optB88-vdW//rev-vdW-DF2 predicts that an adlayer of atomic N on Ni-terminated δ-Ni2Si(100) (axes b < a < c) (1.05 nm² cell) (remark: not checked against measurements; the surface itself rearranges; may be far too high, as forms that rebuild the surface were set aside) has an integral formation energy per adsorbate at 7.6 nm⁻², referred to gaseous N$_{2}$ of 0.32 eV and an integral formation energy per adsorbate at 9.6 nm⁻², referred to gaseous N$_{2}$ of 0.41 eV.
r²SCAN+rVV10//rev-vdW-DF2 gives an adlayer of Cp on Rh(211) (1.78 nm² cell) (remark: not checked against measurements; a forced packing, past saturation; the slab's lower magnetic state isn't used) an E$_{f}$ per adsorbate at 5.1 nm⁻² (average, referenced to CH$_{4}$(g) and H$_{2}$(g)) of 5.60 eV.
rev-vdW-DF2 predicts that an adlayer of RuCp on Ru(10-15) (surface cell area 1.35 nm²) (remark: not checked against measurements) has an integral formation energy per adsorbate at 0.7 nm⁻², Ru(s)/CH$_{4}$(g)/H$_{2}$(g) references of 3.85 eV, an integral formation energy per adsorbate at 1.5 nm⁻², Ru(s)/CH$_{4}$(g)/H$_{2}$(g) references of 3.98 eV, an integral formation energy per adsorbate at 2.2 nm⁻², Ru(s)/CH$_{4}$(g)/H$_{2}$(g) references of 4.04 eV, an integral formation energy per adsorbate at 3.0 nm⁻², Ru(s)/CH$_{4}$(g)/H$_{2}$(g) references of 4.12 eV and an integral formation energy per adsorbate at 4.4 nm⁻², Ru(s)/CH$_{4}$(g)/H$_{2}$(g) references of 5.15 eV.
RPBE//rev-vdW-DF2 gives OH(ads) on tetragonal MoSi$_{2}$(112), Si termination (surface cell area 1.24 nm²) (remark: not checked against measurements; the surface itself rearranges; at best metastable in rev-vdW-DF2) an E$_{f}$ per adsorbate at 14.5 nm⁻² (average, referenced to H$_{2}$O(g) and H$_{2}$(g)) of -0.52 eV and an E$_{f}$ per adsorbate at 19.4 nm⁻² (average, referenced to H$_{2}$O(g) and H$_{2}$(g)) of -0.25 eV.
optB88-vdW//rev-vdW-DF2 gives atomic aluminum overlayer on the molybdenum (111) surface (surface cell area 1.2 nm²) (remark: not checked against measurements; lies above a mixture of thinner and denser layers in rev-vdW-DF2) an average formation energy per adsorbate with respect to solid Al, 2.5 adsorbates/nm² of -1.36 eV.
rev-vdW-DF2 gives BH/Ni(111) (surface cell area 0.85 nm²) (remark: not checked against measurements; the surface itself rearranges; at best metastable in rev-vdW-DF2) an E$_{f}$ per adsorbate at 23.6 nm⁻² (average, referenced to BH$_{3}$(g) and H$_{2}$(g)) of -1.16 eV.
RPBE//rev-vdW-DF2 gives Al$_{3}$Ti(110)-Al surface carrying an atomic C adlayer (surface cell area 1.4 nm²) (remark: not checked against measurements; the surface itself rearranges; lies above a mixture of thinner and denser layers in rev-vdW-DF2; may be far too high, as forms that rebuild the surface were set aside) an E$_{f}$ per adsorbate at 8.6 nm⁻² (average, referenced to CH$_{4}$(g) and H$_{2}$(g)) of 2.21 eV.
rev-vdW-DF2 predicts that an adlayer of NiCp on Ni/Si-terminated NiSi(111) (surface cell area 1.54 nm²) (remark: not checked against measurements) has an integral formation energy per adsorbate at 0.6 nm⁻², Ni(s)/CH$_{4}$(g)/H$_{2}$(g) references of 4.04 eV, an integral formation energy per adsorbate at 1.3 nm⁻², Ni(s)/CH$_{4}$(g)/H$_{2}$(g) references of 4.07 eV, an integral formation energy per adsorbate at 1.9 nm⁻², Ni(s)/CH$_{4}$(g)/H$_{2}$(g) references of 4.09 eV, an integral formation energy per adsorbate at 2.6 nm⁻², Ni(s)/CH$_{4}$(g)/H$_{2}$(g) references of 4.11 eV, an integral formation energy per adsorbate at 3.2 nm⁻², Ni(s)/CH$_{4}$(g)/H$_{2}$(g) references of 4.42 eV and an integral formation energy per adsorbate at 3.9 nm⁻², Ni(s)/CH$_{4}$(g)/H$_{2}$(g) references of 4.66 eV.
optB88-vdW//rev-vdW-DF2 gives an adlayer of Cp on Si/Ti-terminated C54-TiSi2(131) (axes a < b < c) (surface cell area 1.11 nm²) (remark: not checked against measurements) an E$_{f}$ per adsorbate at 0.9 nm⁻² (average, referenced to CH$_{4}$(g) and H$_{2}$(g)) of 3.80 eV, an E$_{f}$ per adsorbate at 1.8 nm⁻² (average, referenced to CH$_{4}$(g) and H$_{2}$(g)) of 3.87 eV, an E$_{f}$ per adsorbate at 2.7 nm⁻² (average, referenced to CH$_{4}$(g) and H$_{2}$(g)) of 4.34 eV and an E$_{f}$ per adsorbate at 3.6 nm⁻² (average, referenced to CH$_{4}$(g) and H$_{2}$(g)) of 4.66 eV.
r²SCAN+rVV10//rev-vdW-DF2 gives acetylacetonate adsorbates on copper (111) (1.41 nm² cell, acac: acetylacetonate) (remark: not checked against measurements) an average formation energy per adsorbate at a coverage of 0.7 nm⁻², relative to gas-phase CH$_{4}$, H$_{2}$O and H$_{2}$ of 5.19 eV, an average formation energy per adsorbate at a coverage of 1.4 nm⁻², relative to gas-phase CH$_{4}$, H$_{2}$O and H$_{2}$ of 5.17 eV, an average formation energy per adsorbate at a coverage of 2.1 nm⁻², relative to gas-phase CH$_{4}$, H$_{2}$O and H$_{2}$ of 5.23 eV, an average formation energy per adsorbate at a coverage of 2.8 nm⁻², relative to gas-phase CH$_{4}$, H$_{2}$O and H$_{2}$ of 5.26 eV, an average formation energy per adsorbate at a coverage of 3.5 nm⁻², relative to gas-phase CH$_{4}$, H$_{2}$O and H$_{2}$ of 5.36 eV and an average formation energy per adsorbate at a coverage of 4.3 nm⁻², relative to gas-phase CH$_{4}$, H$_{2}$O and H$_{2}$ of 5.57 eV.
rev-vdW-DF2 gives an adlayer of SiCl on silicon-terminated RhSi (011) of MnP prototype (lattice constants b < a < c) (surface cell area 1.58 nm²) (remark: not checked against measurements; at best metastable in rev-vdW-DF2) an average formation energy per adsorbate at a coverage of 11.4 nm⁻², relative to gas-phase SiH$_{4}$, HCl and H$_{2}$ of -1.13 eV.
RPBE//rev-vdW-DF2 gives an adlayer of ScCp on Al/Sc-terminated Al3Sc(111) (surface cell area 2.03 nm²) (remark: not checked against measurements; the surface itself rearranges; at best metastable in rev-vdW-DF2) an integral formation energy per adsorbate at 4.9 nm⁻², Sc(s)/CH$_{4}$(g)/H$_{2}$(g) references of 5.86 eV.